At the r2SCAN+rVV10 level, C<sub>14</sub>H<sub>13</sub>Cl<sub>2</sub>NO<sub>4</sub> [P-1] shows an energy of formation of -0.2 eV per atom.